DFT results

With HSEsol, we obtain for Cu3 Ir2 Pt2 (C2/m) a calculated bandgap energy of 0.0 eV.
With SevenNet-l3i5 (machine-learned potential), we obtain for Au1 Cu6 Sn1 (P-6m2) a G$_{VRH}$ of 24.37 GPa, a polycrystalline Young's modulus (Hill) of 68.83 GPa, a second-order elastic constant C$_{11}$ of 154.5 GPa, a second-order elastic constant C$_{12}$ of 120.8 GPa, a second-order elastic constant C$_{13}$ of 109.7 GPa and a second-order elastic constant C$_{33}$ of 186.1 GPa.
Calculations on HfNb2MoAs4 (Pmm2) with PET-OMAD-S (machine-learned potential) yield a bulk modulus B$_{0}$ of 153 GPa.
Calculations on Ag3 Br8 Cu1 (R-3m) with PET-MAD-S 1.6 (machine-learned potential) (remark: without LO-TO splitting) yield a maximum zone-center phonon frequency (no LO-TO splitting) of 188 cm⁻¹.
Calculations on Al1 Lu2 Nb1 O7 (Cm) (+0.8% biaxial strain in the (001) plane) with PBEsol (remark: doubtful) yield a m$_{e}$* of 2.69 m_e.
Calculations on Ge4 Hf2 Nb1 Ni4 (Immm) with PBEsol yield a lowest zone-centre optic mode frequency (negative when imaginary) of 64.27 cm⁻¹.
Measurements on Nb3Ir (Pm-3n) find a band gap of 0 eV (A15, a metal, no gap). Calculations on A15 Nb$_{3}$Ir with rMS-RPBEl yield a calculated bandgap energy of 0.0 eV.
Calculations on ScNiGa5 (P4/mmm) with PBEsol+DMFT yield a calculated bandgap energy of 0.0 eV.
When unstrained Sn (I41/amd) is measured, the band gap is 0 eV (a metal, no gap). Calculations on beta-Sn (I41/amd) (+6.75% shear strain between [110] and [001]) with r2SCAN yield a calculated bandgap energy of 0.0 eV.
Calculations on Br2 Ca1 Cl1 Cs1 (Cmcm) with PET-MAD-S 1.6 (machine-learned potential) yield a ΔE$_{f}$ of -2.4 eV atom⁻¹.
Calculations on S1 Se4 Sn5 (C2/m) with PBEsol yield a bulk modulus B$_{0}$ of 57 GPa.
With PBEsol+DMFT, we obtain for La1 Ni1 O2 (R-3m) a maximum dynamically screened moment of a d shell in the paramagnetic state of 1.038 Bohr magnetons and a largest instantaneous d-shell moment m$_{inst}$ of 1.186 Bohr magnetons.
Calculations on Mg1 O6 Sn5 (P4mm) (-2% biaxial strain in the (001) plane) with HSE06@PBE yield a calculated direct band gap of 1.890 eV.
Calculations on Nb4 Ni3 Rh5 (Pm) with SevenNet-0 (machine-learned potential) yield a volume of 15 Å^3/atom.
Calculations on Cd1 K2 Si1 Te4 (Fmm2) with PBEsol yield a calculated bandgap energy of 0.6 eV.
Calculations on Ca1 S4 Sr1 (P4/nbm) with TASK yield a directionally averaged hole effective mass (harmonic mean) of 0.502 m_e and an optical transition energy (median) of 7.702 eV.